DFT results

| Compound | Symmetry | Case | Method | Remark | Result | experiment |
|---|---|---|---|---|---|---|
| CdI2-type magnesium dichloride | - | - | PBE+D3(BJ) | - | computed band gap 5.57 eV | MgCl2 (R-3m): band gap 9.2 eV |
| wurtzite gallium(III) arsenide(11-20) surface | P6_3mc | thickness t = 6.0 Å | PBE+D3 | doubtful: it includes the strain energy of another functional's geometry | surface energy 0.72 J/m2 | GaAs (zinc-blende, F-43m): surface energy 0.86 J/m² ((110) face) |
| Nb2V2CN3 | Cm | (010) surface, 7.6 Å film | revPBE | doubtful: it includes the strain energy of another functional's geometry | surface energy 2.21 J/m2 | - |
| B27 titanium monosilicide(001) surface | - | thickness t = 12.4 Å | optB88-vdW | - | density of states within about 0.2 eV of the Fermi level 0.797 states/eV per atom | - |
| rutile titania(001) surface | - | thickness t = 7.4 Å | DFT-r2SCAN | - | electron affinity 4.00 eV | TiO2 (rutile, P42/mnm): electron affinity 3.9 eV (approximate) |
| titanium trisulfide | - | isolated sheet | DFT-r2SCAN | - | mean electron mass 0.63 m_e | - |
| HfMoSi | Pnma | (001) surface, 16.3 Å film | DFT-PBEsol | - | surface energy 2.66 J/m2 | - |
| M'-yttrium tantalate(010) surface | P2/c | thickness t = 16.6 Å | DFT-PBE | - | mean distance to the nearest neighbour 1.978 Å; distance between the film's outermost nuclei 15.68 Å; shortest distance between two atoms 1.855 Å | - |
| ordered Ga0.75Al0.25Sb | Pmm2 | neutral Ga vacancy defect (site 2 of 2), 32-atom host supercell | DFT (LDA) | - | mean outward shift of the defect site's first shell of neighbours -0.369 Å; largest shift of a host atom 0.378 Å | - |
| Mo1 N3 W2(11-20) surface | P-6m2 | thickness t = 7.1 Å | DFT-PBE | - | computed band gap 0.00 eV | - |
| Hf1 Pb1 S3(010) surface | Pnma | thickness t = 5.7 Å | DFT-PBE | - | computed smallest direct gap 1.773 eV | - |
| C1 Ge2 Si2 Sn1(11-20) surface | P3m1 | thickness t = 3.8 Å | DFT-PBEsol | - | ionization energy 4.92 eV | - |
| Hf1 Nb1 O8 Ti2 | Cmm2 | - | DFT-HSE06 | - | largest spin moment on one atom 0.289 μB | - |
| hafnia | P-3m1 | isolated sheet, 2L | DFT-r2SCAN | - | computed band gap 5.25 eV | bulk HfO2 (phase not stated): band gap 5.8 eV |
| C6 Hf1 Si3 Ti2 | P31m | B incorporated on the C sublattice (next to 3 Si and 1 Ti), x_B = 16.7% | TASK | - | net spin moment of the cell 0.997 μB; largest spin moment on one atom 0.234 μB | - |
| Al5 Au4 Zn3 | P-42m | neutral O at an interstitial site, 24-atom host supercell | DFT-r2SCAN | - | density of states within about 0.4 eV of the Fermi level 0.306 states/eV per atom | - |